r2SCAN + T-matrix and Boltzmann transport run on gallium arsenide (GaAs), iridium substitutional on gallium (Ir_Ga), q = +1, 1 unpaired spin, without phonon-carrier scattering (remark: this method missed its lab check on dopants that give free carriers; the defect's scattering is probably a little low; leaves out scattering by the defect's spin or reorientation; rough, as its electronic state depends on the k-points) finished: defect concentration n_d that lowers κ_L by 10% at 300 K = 2e+18 cm^-3, defect concentration n_d that lowers κ_L by 50% at 300 K = 4.9e+19 cm^-3
PBEsol (partly with r2SCAN force constants) + T-matrix and Boltzmann transport run on aluminum nitride (AlN), cerium substitutional on aluminum (Ce_Al), charge state 0, 1 unpaired electron, isotropic average (remark: the same calculation in r2SCAN missed its lab check; leaves out scattering by the defect's spin or reorientation; sensitive to a small gap between the defect's levels) finished: defect concentration n_d that lowers κ_L by 10% at 300 K = 1.6e+18 cm^-3, defect concentration n_d that lowers κ_L by 50% at 300 K = 3.7e+19 cm^-3